Simulation summary

Q: What does r2SCAN+rVV10 give for the etch step CH3F(g) → CH3 (on 1 Ge) + F (on 1 Si) (CH3F breaking its C-F bond) on Si0.5Ge0.5(100)-p(2×2) buckled-dimer surface, no adsorbates (in-plane cell area of 1.22 nm²) (remark: its k-points omit Γ, so the gap may be too wide; one random arrangement of the alloy)?
A: The highest occupied level of the slab (before the step, relative to vacuum) is -5.29 eV and the lowest unoccupied level of the slab (before the step, relative to vacuum) is -4.72 eV.

Task: estimate the r2SCAN+rVV10 result for the etch step *Al + *OH + HCl(g) + H2O(g) → *Al-Cl + H2O(g) + H2O(g) (HCl turning OH into H2O, with H2O as the proton's relay) on AlN(0001) (top-layer Al sites: 75% Al-OH, 25% Al-H2O) (in-plane cell area of 1.00 nm²) (remark: one edge is a state of the slab's back; the polar slab has an unscreened field; the surface is metastable, as it has a lower form).
Answer: highest occupied level of the slab (before the step, relative to vacuum) -6.93 eV and lowest unoccupied level of the slab (before the step, relative to vacuum) -3.46 eV

Q: What does r2SCAN+rVV10 give for the etch step (*Ge)SiHCl2 → *GeH + SiCl2(g) (SiCl2 leaving) on H-terminated Ge(111) (one H per surface Ge atom) (in-plane cell area of 1.25 nm²) (remark: its k-points omit Γ, so the gap may be too wide)?
A: The highest occupied level of the slab (before the step, relative to vacuum) is -4.91 eV, the lowest unoccupied level of the slab (before the step, relative to vacuum) is -3.42 eV and the highest occupied level of the slab (after the step, with any gaseous product gone, relative to vacuum) is -4.69 eV.

Q: What does r2SCAN+rVV10 give for the reaction N-H* + Ti(NMe2)4 → N-Ti(NMe2)3* + HNMe2 (first ligand exchange) on GaN(10-10) with NH2 and H coadsorbed on all surface Ga and N sites, respectively (one per site) (simulation cell of area 0.99 nm²)?
A: The highest occupied level of the slab (before the step, relative to vacuum) is -5.09 eV, the lowest unoccupied level of the slab (before the step, relative to vacuum) is -2.53 eV and the change in the cell's outward dipole (at the transition state, from the surface before the step) is 0.06 e Å.

Task: estimate the r2SCAN+rVV10 result for the reaction O-H* + O-Al(OMe)2* → (O)2Al(OMe)* + MeOH (later ligand exchange; following O-H* + Al(OMe)3 → O-Al(OMe)2* + MeOH; the grafted Al is bonded to one O and one OH of the surface) on OH-covered a-SiO2 with 4.1 OH sites per nm² (simulation cell of area 1.45 nm²) (remark: one patch of a glass that a learned potential made).
Answer: highest occupied level of the slab (after the step, with any gaseous product gone, relative to vacuum) -7.43 eV, lowest unoccupied level of the slab (after the step, with any gaseous product gone, relative to vacuum) -1.99 eV and change in the cell's outward dipole (after the step, with any gaseous product gone, from the surface before the step) 0.09 e Å

Q: What does r2SCAN+rVV10 give for the reaction H2 → H* + H* (dissociative adsorption) on bare wurtzite ZnO(10-10) (1.34 nm² cell)?
A: The highest occupied level of the slab (before the step, relative to vacuum) is -5.91 eV, the lowest unoccupied level of the slab (before the step, relative to vacuum) is -4.68 eV and the change in the cell's outward dipole (at the transition state, from the surface before the step) is 0.06 e Å.

Task: estimate the r2SCAN+rVV10 result for the reaction Si2Cl6 → SiCl3* + SiCl3* (dissociative adsorption; SiCl3 = trichlorosilyl) on bare monoclinic HfO2(-111) (simulation cell of area 1.31 nm²).
Answer: highest occupied level of the slab (before the step, relative to vacuum) -6.86 eV, lowest unoccupied level of the slab (before the step, relative to vacuum) -2.34 eV, highest occupied level of the slab (after the step, with any gaseous product gone, relative to vacuum) -2.99 eV and lowest unoccupied level of the slab (after the step, with any gaseous product gone, relative to vacuum) -2.41 eV

Task: estimate the r2SCAN+rVV10 result for the reaction Si-H* + Pt(acac)2 → Si-Pt(acac)* + Hacac (ligand exchange on a hydrogen-ended surface) on H-terminated Si(100)-(2×1) with one H per dimer atom (simulation cell of area 1.18 nm²) (remark: its k-points omit Γ, so the gap may be too wide).
Answer: highest occupied level of the slab (before the step, relative to vacuum) -5.26 eV, lowest unoccupied level of the slab (before the step, relative to vacuum) -3.56 eV, highest occupied level of the slab (after the step, with any gaseous product gone, relative to vacuum) -4.45 eV and lowest unoccupied level of the slab (after the step, with any gaseous product gone, relative to vacuum) -2.94 eV